DFT results

crystal; symmetry; system; functional; result
ordered Mg₀.₂Cd₀.₈Se; Cm, No. 8; -; HSE06; "cell length a 14.31 Å; lattice constant b 4.321 Å; c 10.57 Å; ρ 5.073 g/cm³; average nearest-neighbor distance ⟨dNN⟩ 2.627 Å; conventional-cell β 119.6 °"
ZnMg₂S₃; Cc, No. 9; In on the Zn site (In_Zn), on 1 of 6 sublattice sites; HSE06; "cell length a 6.843 Å; lattice constant b 11.95 Å; c 6.934 Å; average distance from the dopant site to its 4 nearest neighbors 2.644 Å; relative change in mean atomic volume 2.186 %"
Au3Cu; Pm-3m; Al substituting for Cu, 1 in 8; r²SCAN; "cell length a 4.017 Å; average distance from the dopant site to its 12 nearest neighbors 2.844 Å; relative change in mean atomic volume 0.418 %"
Ga₃InP₃Sb; Pm, No. 6; Pb on the In site (Pb_In), on 1 of 4 sublattice sites; r²SCAN; "cell length a 7.077 Å; lattice constant b 4.080 Å; c 7.072 Å; average distance from the dopant site to its 4 nearest neighbors 2.677 Å; relative change in mean atomic volume 1.558 %"
ZnCdSeTe; I2₁2₁2₁, No. 24; -; HSE06; "cell length a 6.110 Å; lattice constant b 6.111 Å; c 24.74 Å"
MoTe₂; -; Al on the Mo site (Al_Mo) in a sheet, on 1 of 12 sublattice sites; r²SCAN; "cell length a 3.590 Å; thickness t measured between outermost atomic centres 3.651 Å; average distance from the dopant site to its 6 nearest neighbors 2.793 Å; areal strain based on area per atom 1.577 %"
FeRh2Pt9; P4/mmm; Mn substituting for Fe, 1 in 4; r²SCAN; "cell length a 3.902 Å; c 11.72 Å; average distance from the dopant site to its 12 nearest neighbors 2.755 Å; relative change in mean atomic volume 0.143 %"
ZnRa₂TeO₆; Fm-3m, No. 225; Cu on the Zn site (Cu_Zn), on 1 of 4 sublattice sites; r²SCAN; "cell length a 8.277 Å; average distance from the dopant site to its 6 nearest neighbors 2.190 Å; relative change in mean atomic volume 0.017 %"